Calculated properties

At the HSE06 on r²SCAN geometries level, the Lomer edge dislocation in ZnSe (F-43m) (Burgers vector 1/2⟨110⟩, line along ⟨110⟩, glide plane (001), lowest core structure found, dipole array with cores 19 Å apart) (remark: not checked against measurements; the crystal between the cell's cores is strongly sheared) shows a mean line energy of the Se and Zn cores, including core and elastic contributions of 1.012 eV/Å.
At the dielectric-dependent r²SCAN hybrid on r²SCAN geometries level, the perfect 60° dislocation in BN (F-43m) (Burgers vector b = 1/2⟨110⟩, ξ = ⟨110⟩, glide on (111), lowest-energy core configuration among those tried, dipole supercell, d_core–core = 12 Å) (remark: not checked against measurements) shows a mean line energy of the B and N cores, including core and elastic contributions of 3.740 eV/Å.
At the dielectric-dependent r²SCAN hybrid on r²SCAN geometries level, the basal 30° Shockley partial in aluminum nitride (AlN) (P63mc) (Burgers vector 1/3⟨1-100⟩, line along ⟨11-20⟩, glide plane (0001), core structure: shuffle set, without the glide set's core column, dipole array with cores 14 Å apart) (remark: not checked against measurements) shows an average line energy of the Al- and N-terminated dislocation cores, sum of core, elastic strain and fault terms of 1.834 eV/Å.
At the r²SCAN on RPBE geometries level, the prismatic ⟨a⟩ edge dislocation in Co (P63/mmc) (b = (1/3)⟨11-20⟩, u = [0001], gliding on (1-100), periodic array of dipoles, d_core–core = 20 Å) (remark: not checked against measurements; this method wrongly puts fcc cobalt below hcp) shows an E_core + Eel per unit length of dislocation of 0.873 eV/Å.
According to HSE06 on r²SCAN geometries, the 30° Shockley partial in AlP (F-43m) (Burgers vector 1/6⟨112⟩, line along ⟨110⟩, glide plane (111), core structure: glide set, with its core atoms paired along the line, dipole array with cores 19 Å apart) (remark: not checked against measurements) has an average line energy of the Al- and P-terminated dislocation cores, sum of core, elastic strain and fault terms of 0.446 eV/Å.
At the HSE06 on r²SCAN geometries level, the Lomer edge dislocation in indium phosphide (InP) (F-43m) (Burgers vector 1/2⟨110⟩, line along ⟨110⟩, glide plane (001), core structure: 5/7 ring, dipole array with cores 21 Å apart) (remark: not checked against measurements; the crystal between the cell's cores is strongly sheared) shows a mean line energy of the In and P cores, including core and elastic contributions of 0.964 eV/Å.
At the dielectric-dependent r²SCAN hybrid on r²SCAN geometries level, the 30° Shockley partial in BAs (F-43m) (Burgers vector 1/6⟨112⟩, line along ⟨110⟩, glide plane (111), core structure: shuffle set, without the glide set's core column, dipole array with cores 16 Å apart) (remark: not checked against measurements) shows an average line energy of the As- and B-terminated dislocation cores, sum of core, elastic strain and fault terms of 1.368 eV/Å.
According to dielectric-dependent r²SCAN hybrid on r²SCAN geometries, the perfect screw dislocation in AlAs (F-43m) (Burgers vector 1/2⟨110⟩, line along ⟨110⟩, core structure: glide set, reconstructed with a double period, dipole array with cores 20 Å apart) (remark: not checked against measurements) has an E_core + Eel per unit length of dislocation of 0.872 eV/Å.